Computed values

CH<sub>2</sub>CHCCH adsorbed on the Mo(111) surface was studied in detailed balance with unit sticking on RPBE//rev-vdW-DF2 (remark: the same calculation in rev-vdW-DF2 missed its lab check on binding energies), where its log₁₀ of the desorption rate coefficient in s⁻¹ at 200 °C equals -10.0, its log₁₀ of the desorption rate coefficient in s⁻¹ at 300 °C equals -4.9 and its log₁₀ of the desorption rate coefficient in s⁻¹ at 400 °C equals -1.4. Within detailed balance with unit sticking on rev-vdW-DF2, SiF<sub>4</sub> adsorbate on PtSi(011) with Si termination, indexed with axes b < a < c (remark: this method missed its lab check on binding energies) is found to have a log₁₀ of the desorption rate coefficient in s⁻¹ at 200 °C of 13.1, a log₁₀ of the desorption rate coefficient in s⁻¹ at 300 °C of 13.3 and a log₁₀ of the desorption rate coefficient in s⁻¹ at 400 °C of 13.4. Within detailed balance with unit sticking on optB88-vdW//rev-vdW-DF2, cyclo[C(CH(CH3)2)CH2CH2C(CH3)CHCH] adsorbed on Ru(10-11) (remark: the same calculation in rev-vdW-DF2 missed its lab check on binding energies; some starts fell apart, so it may be short-lived) is found to have a log₁₀ of the desorption rate coefficient in s⁻¹ at 200 °C of -11.3, a log₁₀ of the desorption rate coefficient in s⁻¹ at 300 °C of -6.0 and a log₁₀ of the desorption rate coefficient in s⁻¹ at 400 °C of -2.3. Within detailed balance with unit sticking on optB88-vdW//rev-vdW-DF2, TiF<sub>4</sub> adsorbed on the Al-terminated Al<sub>3</sub>Ti(110) surface (remark: the same calculation in rev-vdW-DF2 missed its lab check on binding energies) is found to have a log₁₀ of the desorption rate coefficient in s⁻¹ at 200 °C of -8.1, a log₁₀ of the desorption rate coefficient in s⁻¹ at 300 °C of -3.7 and a log₁₀ of the desorption rate coefficient in s⁻¹ at 400 °C of -0.6. Within detailed balance with unit sticking on rev-vdW-DF2, CH4 adsorbed on Si-terminated tetragonal MoSi2(112) (remark: this method missed its lab check on binding energies) is found to have a log₁₀ of the desorption rate coefficient in s⁻¹ at 200 °C of 11.3, a log₁₀ of the desorption rate coefficient in s⁻¹ at 300 °C of 11.3 and a log₁₀ of the desorption rate coefficient in s⁻¹ at 400 °C of 11.3. CH<sub>3</sub> on the γ-TiAl(110) surface terminated by Al was studied in detailed balance with unit sticking on rev-vdW-DF2 (remark: this method missed its lab check on binding energies), where its log₁₀ of the desorption rate coefficient in s⁻¹ at 200 °C equals -3.5, its log₁₀ of the desorption rate coefficient in s⁻¹ at 300 °C equals -0.3 and its log₁₀ of the desorption rate coefficient in s⁻¹ at 400 °C equals 2.0. CH3CH2NHCH3 adsorbed on Rh(111) was studied in detailed balance with unit sticking on r²SCAN+rVV10//rev-vdW-DF2 (remark: the same calculation in rev-vdW-DF2 missed its lab check on binding energies; the slab's lower magnetic state isn't used), where its log₁₀ of the desorption rate coefficient in s⁻¹ at 200 °C equals 0.5, its log₁₀ of the desorption rate coefficient in s⁻¹ at 300 °C equals 3.4 and its log₁₀ of the desorption rate coefficient in s⁻¹ at 400 °C equals 5.4. Within detailed balance with unit sticking on rev-vdW-DF2, HI adsorbed on the Si-terminated (112) surface of tetragonal WSi<sub>2</sub> (remark: this method missed its lab check on binding energies; some starts fell apart, so it may be short-lived) is found to have a log₁₀ of the desorption rate coefficient in s⁻¹ at 200 °C of 11.5, a log₁₀ of the desorption rate coefficient in s⁻¹ at 300 °C of 12.0 and a log₁₀ of the desorption rate coefficient in s⁻¹ at 400 °C of 12.3. CH<sub>3</sub>F adsorbed on the Si-terminated NiSi<sub>2</sub>(111) surface was studied in detailed balance with unit sticking on r²SCAN+rVV10//rev-vdW-DF2 (remark: the same calculation in rev-vdW-DF2 missed its lab check on binding energies), where its log₁₀ of the desorption rate coefficient in s⁻¹ at 200 °C equals 12.3, its log₁₀ of the desorption rate coefficient in s⁻¹ at 300 °C equals 12.5 and its log₁₀ of the desorption rate coefficient in s⁻¹ at 400 °C equals 12.5. Within detailed balance with unit sticking on rev-vdW-DF2, IrF6 adsorbed on Si-terminated IrSi(011) (axes b < a < c) (remark: this method missed its lab check on binding energies) is found to have a log₁₀ of the desorption rate coefficient in s⁻¹ at 200 °C of -29.9, a log₁₀ of the desorption rate coefficient in s⁻¹ at 300 °C of -22.0 and a log₁₀ of the desorption rate coefficient in s⁻¹ at 400 °C of -16.4. Within detailed balance with unit sticking on r²SCAN+rVV10//rev-vdW-DF2, SiI2 adsorbed on Si-terminated C54-TiSi2(111) (remark: the same calculation in rev-vdW-DF2 missed its lab check on binding energies; some starts fell apart, so it may be short-lived) is found to have a log₁₀ of the desorption rate coefficient in s⁻¹ at 200 °C of -7.7, a log₁₀ of the desorption rate coefficient in s⁻¹ at 300 °C of -3.4 and a log₁₀ of the desorption rate coefficient in s⁻¹ at 400 °C of -0.4. c-C(O)CH<sub>2</sub>CHCHCHCHCHCH/Cu(111) was studied in detailed balance with unit sticking on rev-vdW-DF2 (remark: this method missed its lab check on binding energies), where its log₁₀ of the desorption rate coefficient in s⁻¹ at 200 °C equals 6.2, its log₁₀ of the desorption rate coefficient in s⁻¹ at 300 °C equals 8.3 and its log₁₀ of the desorption rate coefficient in s⁻¹ at 400 °C equals 9.7. Within detailed balance with unit sticking on rev-vdW-DF2, SiCl<sub>3</sub>N(CH<sub>3</sub>)<sub>2</sub> adsorbed on the Si-terminated Mo<sub>3</sub>Si(110) surface (remark: this method missed its lab check on binding energies; an adsorbed state has a lower form, perhaps behind a barrier) is found to have a log₁₀ of the desorption rate coefficient in s⁻¹ at 200 °C of 9.7, a log₁₀ of the desorption rate coefficient in s⁻¹ at 300 °C of 11.0 and a log₁₀ of the desorption rate coefficient in s⁻¹ at 400 °C of 11.9. CH3I adsorbed on Co/Si-terminated CoSi2(110) was studied in detailed balance with unit sticking on RPBE//rev-vdW-DF2 (remark: the same calculation in rev-vdW-DF2 missed its lab check on binding energies), where its log₁₀ of the desorption rate coefficient in s⁻¹ at 200 °C equals 13.4, its log₁₀ of the desorption rate coefficient in s⁻¹ at 300 °C equals 13.6 and its log₁₀ of the desorption rate coefficient in s⁻¹ at 400 °C equals 13.7. Within detailed balance with unit sticking on optB88-vdW//rev-vdW-DF2, CH<sub>3</sub>C(CH<sub>2</sub>)NH<sub>2</sub> on the Ni/Si-terminated (111) surface of NiSi (remark: the same calculation in rev-vdW-DF2 missed its lab check on binding energies) is found to have a log₁₀ of the desorption rate coefficient in s⁻¹ at 200 °C of -4.1, a log₁₀ of the desorption rate coefficient in s⁻¹ at 300 °C of -0.1 and a log₁₀ of the desorption rate coefficient in s⁻¹ at 400 °C of 2.8. SiO adsorbed on Si-terminated TaSi2(10-12) was studied in detailed balance with unit sticking on r²SCAN+rVV10//rev-vdW-DF2 (remark: the same calculation in rev-vdW-DF2 missed its lab check on binding energies), where its log₁₀ of the desorption rate coefficient in s⁻¹ at 200 °C equals -14.6, its log₁₀ of the desorption rate coefficient in s⁻¹ at 300 °C equals -9.2 and its log₁₀ of the desorption rate coefficient in s⁻¹ at 400 °C equals -5.4.